wurtzite AlN, (N_i–N_i) defect complex, charge -1, spin 1/2, about C1 symmetry, nucleus: N with 2 N at 1.33 to 1.43 Å and 2 Al at 1.80 to 2.04 Å, part of the defect, 1.33 Å from the atom with the most spin by HSE06 hybrid DFT -> nitrogen-14 hyperfine interaction tensor eigenvalue closest to zero -6.05 MHz, ¹⁴N HFC principal value Aii (second largest in magnitude) -6.98 MHz, ¹⁴N HFC tensor principal value of greatest magnitude 30.9 MHz, core polarisation term of the ¹⁴N isotropic HFCC -11.8 MHz
alpha-GaN, (N_i–Mn_Ga) defect complex, charge +1, spin 2, about Cs symmetry, nucleus: N with 1 N at 1.27 Å, 1 Mn at 1.83 Å and 1 Ga at 1.89 Å, part of the defect, 1.83 Å from the atom with the most spin by HSE06 hybrid DFT (remark: a state with opposed spins is lower; not HSE06's ground state) -> nitrogen-14 hyperfine interaction tensor eigenvalue closest to zero -0.58 MHz, ¹⁴N HFC principal value Aii (second largest in magnitude) -3.78 MHz, ¹⁴N HFC tensor principal value of greatest magnitude 16.6 MHz, core polarisation term of the ¹⁴N isotropic HFCC -4.26 MHz